Simulation summary

At the EAM (force field) level, CoAl7 (P2/m) (+1.5% biaxial strain in the (001) plane) shows a volume of 16.3 Å³ per atom.